Simulation summary

Calculations on LaMgNi4B4 in C2 with DFT-r2SCAN yield a mismatch between the occupied Ni d states and those of Cu of 0.35 eV. Calculations on NiTe2 in R-3m with DFT-r2SCAN yield a mismatch between the occupied Ni d states and those of Cu of 0.37 eV. Calculations on ThNi2P2 in Pnma with DFT-r2SCAN yield a mismatch between the occupied Ni d states and those of Cu of 0.54 eV.